With r²SCAN+rVV10, we obtain for C16H4F10N4 (P-1) (at 2 GPa) an electron effective mass of 2.37 electron masses.
Calculations on SrPbSn<sub>2</sub>O<sub>6</sub> (I-42m, No. 121) (-1.5% biaxial strain in the (100) plane) with PBEsol yield an electron effective mass of 0.42 electron masses.
Calculations on Mg<sub>8</sub>SeTe<sub>7</sub> (Pmm2, No. 25) with LDA yield an electron effective mass of 0.18 electron masses.
Calculations on C<sub>6</sub>Cl<sub>2</sub>N<sub>2</sub>S<sub>4</sub> (P2<sub>1</sub>/c, No. 14) (+2.4% biaxial strain in the (001) plane) with r²SCAN+D4 (remark: doubtful) yield an electron effective mass of 1.65 electron masses.
Calculations on LaScAg<sub>2</sub>Cd<sub>2</sub>As<sub>4</sub> (P3m1, No. 156) with r2SCAN (remark: doubtful) yield an electron effective mass of 0.59 electron masses.
Calculations on C<sub>14</sub>Cl<sub>8</sub>S<sub>2</sub> (P2<sub>1</sub>/c, No. 14) with rVV10 yield an electron effective mass of 1.70 electron masses.
With PBEsol, we obtain for Zn<sub>4</sub>Sn<sub>3</sub>SiP<sub>8</sub> (C2, No. 5) (-1.2% biaxial strain in the (001) plane) (remark: doubtful) an electron effective mass of 0.31 electron masses.
Calculations on 2H-barium nickelate (+2% biaxial strain in the (0001) plane) with MN15-L (remark: doubtful) yield an electron effective mass of 1.51 electron masses.
With r2SCAN, we obtain for wolframite-type gallium tantalate an electron effective mass of 0.92 electron masses.
Calculations on BrI (Cmcm, No. 63) (-3% biaxial strain in the (001) plane, other dimensions held) with rSCAN yield an electron effective mass of 0.74 electron masses.
With r²SCAN+rVV10, we obtain for HfPoSe<sub>4</sub> (P2/m, No. 10) (remark: doubtful) an electron effective mass of 0.27 electron masses.
Calculations on CdAl<sub>2</sub>Te<sub>4</sub> (P-42m, No. 111) with r²SCAN+rVV10 yield an electron effective mass of 0.22 electron masses.